## MIM capacitor of t-phase (P42/nmc) ZrO$_2$ (100) with its N-terminated TiN(111) top and bottom electrodes shorted, 8 cation planes thick, clamped to the polar phase's lattice, pseudocubic indices, fourfold axis in the plane along the polar phase's long axis, rock-salt TiN strained to fit the film, abrupt single-domain model, at the wider of its two interfaces
r2SCAN+rVV10 results
remark: not checked against measurements; an electrode reconstructed; the film reconstructed here
surface density of contacts between the film's O and the electrode's Ti: 3.8 per nm²
closest O(film)···Ti(electrode) contact: 1.88 Å
mean contact distance d(O_film–Ti_electrode): 1.89 Å
surface density of contacts between the film's Zr and the electrode's N: 3.8 per nm²
closest Zr(film)···N(electrode) contact: 2.05 Å
mean contact distance d(Zr_film–N_electrode): 2.21 Å